First-principles data

formula	symmetry	case	method	remark	result
Zn2AlNO2	Cmc21	Pb substituting for Al, 1 in 6	DFT (PBEsol)	doubtful	cell spin magnetic moment 0.339 μ_B; largest atomic spin magnetic moment 0.065 μ_B
Y2Sc3In2N7	R3m	O dopant on a N site (site 3 of 7), 1/21 substitution	HSE06 hybrid DFT	doubtful: it includes the strain energy of another functional's geometry	ΔE_sub -2.72 eV
NbPtS2Se2	Pm	two-dimensional structure, layer count 1	rVV10	-	heat of formation -0.49 eV/atom
TiMo8(100) slab	C2/m	12.0 Å thick	r2SCAN meta-GGA	-	electron work function 3.94 eV
Zr3Te	-	slab cut parallel to the (110) plane, ca. 10 Å thick, outermost tellurium exchanged for selenium	HSE06 hybrid DFT	-	electron work function 3.58 eV
TiPdGe	P-62m	Ag substituting for Ge (next to 6 Pd and 3 Ti), 1 in 9	r2SCAN meta-GGA	doubtful: the average over energy may be far from the value at the Fermi level itself, and can even change the other way	DOS near EF (about ±0.4 eV) 0.634 states/eV per atom
Sc4IrBi2	C2/c	Cu dopant on an Ir site, 1/4 substitution	HSE06 hybrid DFT	doubtful: the cell isn't fully relaxed	ΔE_sub 2.04 eV
Li2TlCl3(010) slab	Immm	12.8 Å thick	DFT (PBEsol)	-	electron affinity 2.86 eV
In5N2As3	Cm	Si substituting for N, 1 in 6	DFT (PBEsol)	-	ΔE_sub 0.62 eV
Sr2Ir	-	(110) film, about 8 Å thick, with Pt for the outermost Ir	PBEsol+SOC	-	electron work function 2.76 eV
NiAl2O4	I4_1/amd	Pb dopant on an Al site, 1/8 substitution	BEEF-vdW	doubtful: it includes the strain energy of another functional's geometry	ΔE_sub 6.84 eV
CsK2InCl6	R3	Sr dopant on a K site (site 2 of 2), 1/6 substitution	DFT (PBEsol)	-	cell spin magnetic moment 1 μ_B; largest atomic spin magnetic moment 0.334 μ_B